DFT results

With r2SCAN meta-GGA, we obtain for monoclinic AlMg11Y (space group C2/m, No. 12) a width of the hyperbolic region of 0.00 eV and a mean imaginary dielectric constant ε₂ due to interband transitions at wavelengths of 800 to 2500 nm of 65. Calculations on hexagonal Ir3VCa2 (space group P6_3/mmc, No. 194) with r2SCAN meta-GGA yield a width of the hyperbolic region of 0.00 eV and a mean imaginary dielectric constant ε₂ due to interband transitions at wavelengths of 800 to 2500 nm of 40. Calculations on tetragonal In4Pd3RhSr2 (space group P-4m2, No. 115) with r2SCAN meta-GGA yield a width of the hyperbolic region of 0.00 eV and a mean imaginary dielectric constant ε₂ due to interband transitions at wavelengths of 800 to 2500 nm of 44. Calculations on monoclinic GaZnAuAg2 (space group P2_1/m, No. 11) with r2SCAN meta-GGA yield a width of the hyperbolic region of 0.00 eV and a mean imaginary dielectric constant ε₂ due to interband transitions at wavelengths of 800 to 2500 nm of 48. With r2SCAN+rVV10, we obtain for tetragonal Au2Cs3Br7 (space group I4/mmm, No. 139) a width of the hyperbolic region of 0.75 eV and a mean imaginary dielectric constant ε₂ due to interband transitions at wavelengths of 800 to 2500 nm of 5.1. Calculations on monoclinic W2La2C3 (space group C2/m, No. 12) with r2SCAN meta-GGA yield a width of the hyperbolic region of 0.00 eV and a mean imaginary dielectric constant ε₂ due to interband transitions at wavelengths of 800 to 2500 nm of 31. With r2SCAN meta-GGA, we obtain for tetragonal RhNiMg4 (space group I422, No. 97) a width of the hyperbolic region of 0.00 eV and a mean imaginary dielectric constant ε₂ due to interband transitions at wavelengths of 800 to 2500 nm of 20. Calculations on tetragonal Au2Mg4Y (space group P4_2/mnm, No. 136) with r2SCAN meta-GGA yield a width of the hyperbolic region of 0.00 eV and a mean imaginary dielectric constant ε₂ due to interband transitions at wavelengths of 800 to 2500 nm of 51. Calculations on rhombohedral PdLiF6 (space group R-3, No. 148) with r2SCAN meta-GGA yield a width of the hyperbolic region of 0.00 eV and a mean imaginary dielectric constant ε₂ due to interband transitions at wavelengths of 800 to 2500 nm of 0.93. With r2SCAN meta-GGA, we obtain for LiYbPd2Sn4 (space group Amm2) a width of the hyperbolic region of 0.00 eV and a mean imaginary dielectric constant ε₂ due to interband transitions at wavelengths of 800 to 2500 nm of 35. Calculations on hexagonal Ag2NiMg6 (space group P-62m, No. 189) with r2SCAN meta-GGA yield a width of the hyperbolic region of 0.00 eV and a mean imaginary dielectric constant ε₂ due to interband transitions at wavelengths of 800 to 2500 nm of 46. Calculations on tetragonal YBa2B18 (space group P4/mmm, No. 123) with r2SCAN meta-GGA yield a width of the hyperbolic region of 0.26 eV and a mean imaginary dielectric constant ε₂ due to interband transitions at wavelengths of 800 to 2500 nm of 5.9.